- Gd2Si2O7 (C2/m), at 10 GPa: HSE06 maximum local spin moment 6.917 Bohr magnetons
- Be1 Cd2 Hg2 Se5 (I$\bar{4}$m2, tetragonal): r²SCAN heat of formation -0.53 eV atom⁻¹